Computed values

With DFT-r2SCAN, we obtain for Mo2GeC [P63/mmc] a states at the Fermi level per eV per atom of its element (Mo 4d) of 0.81, a states at the Fermi level per eV per atom of its element (Ge 4s) of 0.031, a states at the Fermi level per eV per atom of its element (Ge 4p) of 0.23 and a states at the Fermi level per eV per atom of its element (C 2p) of 0.11.